Calculated properties

With transition-state theory on optB88-vdW//r2SCAN+rVV10, we obtain for the reaction [C6H4S]H* + RuO4 → [C6H4S]ORuO2(OH)* at a full inhibitor layer of benzenethiol (bound by PhSH + NH2* → C6H5S* + NH3; 3.4 per nm²), less one molecule per cell, on amorphous Si3N4 with 4.3 NH2 and 4.3 NH per nm² (1.16 nm² cell, gas at 10 Pa) (remark: not checked against measurements; from a constrained structure, not a true saddle; its edge-sharing tetrahedra may be unusually reactive; one patch of a glass that a learned potential made; the slab has a lower form; the true top may be higher; with estimated vibrations) an Arrhenius E$_{a}$ of the reaction from the adsorbed state at 250 °C of 0.81 eV, a log10 of the surface reaction rate constant relative to the adsorbed state, k in s⁻¹, T = 250 °C of 3.6, a log k$_{b}$ (base 10, backward reaction, s⁻¹) at 250 °C of -1.8 and a log10 of the fraction of impinging molecules that react at 250 °C of -7.2.